DFT results

| formula | case | functional | remark | N–N distance at the transition state (breaking bond) [angstrom] | magnitude of the imaginary frequency at the transition state in the rigid-slab approximation [cm⁻¹] | Q_ads^TS (Bader, net) [e] | ZPE correction to Ea,fwd [eV] |
|---|---|---|---|---|---|---|---|
| cleavage of adsorbed N2H4 into 2 surface-bound NH2 fragments on the (110) surface of molybdenum already carrying 2.3 acetylacetonate groups per square nanometer | 1.75 nm² cell, acac: acetylacetonate | rev-vdW-DF2 | the layer has a lower arrangement that the search missed | 1.84 | 542 | -0.17 | -0.12 |